[PBEsol] Sn2Ge2Se3S5, sheet (remark: doubtful): ionization energy = 6.20 eV
[PBEsol] KLaIrO4 (No. 107), N incorporated on the O sublattice (next to 1 Ir), with 25% nitrogen: lattice constant a = 3.938 Å, lattice constant c = 12.50 Å, mean distance from the doped site to its nearest neighbour = 1.930 Å, change in volume per atom = 1.609 %